Calculated properties

Within rev-vdW-DF2, Ti(HBr)(NH)Br3 on the mixed nitrogen/titanium-terminated TiN (100) surface is found to have a d(Ti_ads–N_surf), shortest of 2.00 angstrom, a shortest Ti(adsorbate)–Ti(surface) bond length of 2.84 angstrom, a d(Br_ads–Ti_surf), shortest of 2.65 angstrom, a d(N_ads–Ti_surf), shortest of 1.99 angstrom, a r_max(Ti–Br), adsorbate-internal bonds of 3.02 angstrom and a r(Br–H) within the adsorbate of 1.44 angstrom.